First-principles data

Cl₂ adsorption on Ge(100)-2×1 with a single H on each atom of every dimer, molecular adsorption, coverage 0.78 nm⁻² by r²SCAN+rVV10 (remark: at best metastable, as a reacted form is lower in r2SCAN+rVV10) => shortest bond from adsorbate Cl to surface H 1.96 Å, largest change in Cl-Cl bond length on adsorption 0.092 Å
*SiH₂F → *SiH₂ + *F over Ir(211) by r²SCAN+rVV10//rev-vdW-DF2 (remark: the same calculation in rev-vdW-DF2 missed its lab check; a pose with a barely broken bond is lower) => activation barrier from the adsorbed reactant 0.86 eV
D022 Al₃Ta by r²SCAN+rVV10 => change in relaxed volume from rev-vdW-DF2's -1.6 %
amorphous Al₂O₃ with 7.2 OH/nm², MoOCl4 adsorbed on a full inhibitor layer of butylphosphonic acid (bound by BuPO3H2 + OH* → PC4H10O3* + H2O; 5.4 per nm²), surface cell area 1.11 nm², p = 10 Pa by transition-state theory on rev-vdW-DF2//r²SCAN+rVV10 (remark: not checked against measurements; one patch of a glass that a learned potential made; the reference layer relaxed to a lower form; the slab has a lower form; with estimated vibrations) => log10 of the equilibrium fractional coverage by the intact molecule, ignoring reactions (400 °C) -10.3